Formula  Case  Theory  Remark  Transition-state destabilisation relative to the clean surface, both energies referenced to the gas (positive = less stable) [eV]
the reaction Rh(CH2CHCHCH2)(Cp)* → Rh(CH2CHCCH2)(Cp)* + H* on Rh(111) precovered with 10.2 O per nm²  1.57 nm² cell  r²SCAN+rVV10//rev-vdW-DF2  the same calculation in rev-vdW-DF2 missed its lab check on clean surfaces' barriers; the slab's lower magnetic state isn't used; it binds differently on the clean surface  1.92
reaction Ru(CO)4* → Ru(CO)3* + CO* on Ru/Si-terminated CsCl-type RuSi(110) precovered with 14.4 Si per nm²  0.97 nm² cell  r²SCAN+rVV10//rev-vdW-DF2  the same calculation in rev-vdW-DF2 missed its lab check on clean surfaces' barriers; the clean surface's value is doubtful  1.18
reaction Ir(EtCp)(cod)* → Ir(EtCp)* + cod* on Ir(111) precovered with 3.7 NH per nm²  1.61 nm² cell, cod: 1,5-cyclooctadiene  RPBE//rev-vdW-DF2  the layer has a lower arrangement that the search missed; the search may have missed a lower arrangement of the layer; only an estimate, as no saddle converged; it binds differently on the clean surface; DFT didn't follow the whole path; the clean surface's value is doubtful  0.93
reaction Si3H8* → SiH3SiH2* + SiH3* on Si-terminated PtSi(011) (axes b < a < c) precovered with 6.3 Cl per nm²  1.58 nm² cell  optB88-vdW//rev-vdW-DF2  the same calculation in rev-vdW-DF2 missed its lab check on clean surfaces' barriers; the clean surface was searched harder than the layer  1.33
splitting of surface-bound H2O into surface-bound OH and one hydrogen adatom on ruthenium (0001) precovered with methylcyclopentadienyl at an areal density of 1.9 nm⁻²  1.59 nm² cell  r²SCAN+rVV10//rev-vdW-DF2  the same calculation in rev-vdW-DF2 missed its lab check on clean surfaces' barriers; the clean surface's cell may differ in width  -0.09
the reaction AlCl3* → AlCl2* + Cl* on Al/Rh-terminated RhAl(110) precovered with 5.9 Cl per nm²  1.01 nm² cell  rev-vdW-DF2  this method missed its lab check on clean surfaces' barriers; the saddle has no imaginary mode on a rigid slab; the layer rearranges into a higher form than its reference, and a lower one may exist  1.36
reaction IrF* → Ir* + F* on Si-terminated IrSi(011) (axes b < a < c) precovered with 5.1 F per nm²  1.57 nm² cell  r²SCAN+rVV10//rev-vdW-DF2  the same calculation in rev-vdW-DF2 missed its lab check on clean surfaces' barriers; the surface itself rearranges; the clean surface's value is doubtful  0.48
elementary step SiH3CH3* → SiH2CH3* + H* on the Si-terminated (110) surface of Mo3Si at a preadsorbed Si coverage of 8.9 nm⁻²  1.35 nm² cell  RPBE//rev-vdW-DF2  the barrier may be too low, as DFT didn't follow the whole path; it binds differently on the clean surface  1.26